DFT results

Q: What does r²SCAN give for alpha-Hf?
A: The ΔE_f is 0.00 eV atom⁻¹.